Task: estimate the r²SCAN result for BaYO(BO3) [P-6, #174].
Answer: density 4.92 g/cm³, energy above competing phases 49 meV/atom and cohesive energy 6.67 eV/atom

Q: What does r²SCAN give for W2Mo2CH2 [Pbam, #55]?
A: The density is 13.21 g/cm³, the energy above competing phases is 98 meV/atom, the cohesive energy is 5.67 eV/atom and the states at Fermi level is 0.34 per eV per atom.

Q: What does r2SCAN+rVV10 give for Ti3Te7 [R-3m, #166]?
A: The density is 6.15 g/cm³, the energy above competing phases is 93 meV/atom, the cohesive energy is 3.88 eV/atom and the states at Fermi level is 0.69 per eV per atom.

Q: What does r2SCAN+rVV10 give for BiZn2RhO5 [Cmcm, #63]?
A: The density is 7.93 g/cm³, the energy above competing phases is 38 meV/atom, the cohesive energy is 4.24 eV/atom and the states at Fermi level is 0.07 per eV per atom.

Q: What does r2SCAN+rVV10 give for TaNF2 [Pbca, #61]?
A: The density is 7.97 g/cm³, the energy above competing phases is 8 meV/atom and the cohesive energy is 6.34 eV/atom.

Q: What does r²SCAN give for Fe4GaS8 [F-43m, #216]?
A: The density is 4.15 g/cm³, the energy above competing phases is 121 meV/atom, the cohesive energy is 3.94 eV/atom and the states at Fermi level is 0.32 per eV per atom.

Q: What does r2SCAN+rVV10 give for In2SbSe5 [Cmmm, #65]?
A: The density is 6.25 g/cm³, the energy above competing phases is 119 meV/atom, the cohesive energy is 3.10 eV/atom and the states at Fermi level is 0.27 per eV per atom.

Task: estimate the r2SCAN+rVV10 result for V3PdSb3 [Cm, #8].
Answer: density 7.25 g/cm³, cohesive energy 4.20 eV/atom and states at Fermi level 0.447 per eV per atom

Task: estimate the vdW-DF-cx result for HfGeS3 [Pnma].
Answer: density 5.21 g/cm³ and energy above competing phases 2 meV/atom

Task: estimate the r2SCAN+U result for CaNiScO4 [Pc].
Answer: density 4.54 g/cm³ and energy above competing phases 45 meV/atom

Task: estimate the r²SCAN result for Y2Fe2GaGe2Si [P1, #1].
Answer: density 6.22 g/cm³, energy above competing phases 29 meV/atom, cohesive energy 4.69 eV/atom and states at Fermi level 0.34 per eV per atom

Q: What does r²SCAN give for Nb5Co4Ge [C2/m, #12]?
A: The density is 8.88 g/cm³, the energy above competing phases is 75 meV/atom, the cohesive energy is 5.66 eV/atom and the states at Fermi level is 0.80 per eV per atom.